According to DFT (PBEsol), Ti5Ga2 (P2_1/m) has a modulus of elasticity in shear of 67 GPa and a Young's modulus of elasticity of 170 GPa. At the r2SCAN meta-GGA level, Rh4Pd2Be5 (Cmmm) shows a modulus of elasticity in shear of 75 GPa and a Young's modulus of elasticity of 200 GPa.